First-principles data

Compound  Symmetry  Case  Theory  Remark  Magnetic moment per atom [μB per atom]
Mo3VS8  P-6m2  under 4.5 GPa pressure  DFT (LDA)  -  0.0
In2CoAu3Sn3  P3m1  on the lattice of In2AgAu3Sn3  DFT-PBEsol  -  0.2
FeCoSi  Pnma  under 5 GPa pressure  DFT (r2SCAN)  -  1.1
MnFe4PdPt2  Pmmm  constrained to the MnFe4PdNi2 lattice  DFT-PBEsol  doubtful  0.9
manganous oxide  Cm  -  hybrid DFT (HSE06)  -  0.0
FePt4PdSb  P4/mmm  -  DFT (LDA)  -  0.0
TiMn2Se6  P-3m1  under 2 GPa pressure  r2SCAN+rVV10  -  0.7
MnGe7SeTe7  Cm  -  DFT (r2SCAN)  -  0.3